Calculated properties

Na2PbI4 (sodium lead iodide) [No. 74], Imma configuration, 46% heteroatomic pairs by DFT-PBEsol -> energy per atom referenced to the Cmmm atomic arrangement 39.77 meV per atom
CuS2C2O6F6 [No. 2] by PBEsol+SOC -> largest single-site spin moment (m_max) 0.661 μ_B, maximum absolute site-resolved orbital moment m_orb 0.088 μ_B
Ca-Pt-Sn compound Ca5Pt2Sn [No. 140] by DFT (r2SCAN) -> ΔEf -0.87 eV per atom
Ba2CuBr6 (barium copper bromide) [No. 139] by DFT (r2SCAN) -> near-Fermi-level density of states (DOS, window half-width ≈ 0.2 eV) 0.339 states/eV per atom